DFT results

When tetragonal Co3Ni in P4/mmm, tetragonal is calculated with PET-OMat-S (machine-learned potential), the formation energy per atom is 0.01 eV per atom.

When orthorhombic CTe2 in Pbcn, orthorhombic (biaxial ε_∥ = +0.8%, (001) plane) is calculated with r2SCAN+D3(BJ), the orientationally averaged effective hole mass (harmonic average) is 0.492 m₀, the elastic strain energy is 0.189 meV atom⁻¹ and the half-trace of the in-plane stress tensor (compression negative) is 0.104 GPa.